crystal	method	remark	E_th (thermochemical, 0 K) [eV]
the gas-phase ion-pair formation e⁻ + InCp → In⁺ + Cp⁻ + e⁻	B2GP-PLYP-D3(BJ)//ωB97X-D3(BJ)	not checked against measurements	7.23
electron-attachment-induced dissociation of gaseous CrS into S⁻ and a neutral chromium atom	PBE0-D3(BJ)//ωB97X-D3(BJ)	not checked against measurements	1.01